Simulation summary

r2SCAN+rVV10 run on hydrogenated amorphous silicon carbon nitride (SiCN:H) with 39 at.% H (model composition Si₃₆N₂₂C₂₈H₅₄), reaction Si-CH3 + H2S → Si-SH + CH4 of one molecule with one Si-CH3 bond, TS at a single typical site (before reaction: bond length 1.86 Å, Si under attack with 2 N and 2 C neighbors, departing C with 3 H and 1 Si at 110°, 111° and 112° to the bond) (remark: the glass is a bond-switching model) finished: Bader charge of the attacked Si = 2.92 e, Bader charge of the leaving C = -0.50 e, Bader charge of the molecule's S = -0.50 e, Bader charge of the transferred H = 0.08 e
r2SCAN+rVV10 run on organosilicate glass (SiCOH) with two methyl groups to three Si (modelled as Si27C18O45H54), reaction Si-CH3 + NH3 → Si-NH2 + CH4 of one molecule with one Si-CH3 bond, at one 1.84 Å bond picked as typical, with the attacked Si bonded to 3 O and 1 C, and the leaving C to 3 H and 1 Si at angles of 109°, 110° and 113° to the bond, at the transition state (remark: the glass is a bond-switching model) finished: Bader charge of the attacked Si = 3.19 e, Bader charge of the leaving C = -0.58 e, Bader charge of the molecule's N = -1.51 e, Bader charge of the transferred H = 0.37 e